[GW (G0W0 from HSE06)] ZnIn2SiO6 (space group R-3, #148), Si-site Sn, 1/4 substitution: calculated widest DOS gap near the Fermi level EF = 3.489 eV, calculated HOMO-LUMO gap = 3.489 eV